Simulation summary

1. intermetallic Zr2RuRh in P4/mmm: DFT (r2SCAN) number of 4d electrons per zirconium atom in filled states 2.9, centre of gravity of the occupied Zr 4d states with respect to the Fermi energy -3.15 eV, number of 4d electrons per ruthenium atom in filled states 7.4, centre of gravity of the occupied Ru 4d states with respect to the Fermi energy -3.00 eV, number of 4d electrons per rhodium atom in filled states 8.3, centre of gravity of the occupied Rh 4d states with respect to the Fermi energy -3.34 eV